First-principles data

1. Tc2As3P5 (space group P1), on the lattice of Mn2As3P5: HSE06 calculated bandgap energy 0.9 eV
2. CuScSi (space group P-62m): SCAN calculated bandgap energy 0.0 eV
3. YScIn2N4 (space group I4/mmm), at 16 GPa: TASK calculated bandgap energy 1.4 eV
4. SnAs2S2Te2 (space group R3m), on the lattice of SnSb2S2Te2: vdW-DF-cx calculated bandgap energy 0.0 eV
5. CoW (space group Pmma), +1.5% biaxial strain in the (001) plane, other dimensions held: HSE06 calculated bandgap energy 0.0 eV
6. ordered MgSe0.6Te0.4 (space group Imm2): SOGGA11-X calculated bandgap energy 4.5 eV
7. GaPt2Zr2Sb (space group I-42d), +0.8% uniaxial strain along [110]: HSE06 calculated bandgap energy 1.4 eV
8. Bi2S2Se (space group Pnnm): HSE06 calculated bandgap energy 1.3 eV